Calculated properties

compound; symmetry; system; method; electron effective mass [m₀]
monoclinic Hf2SnPtS8 (hafnium tin platinum sulfide); P2/m, No. 10; -2.4% uniaxial strain along [100], other dimensions held; revPBE; 0.46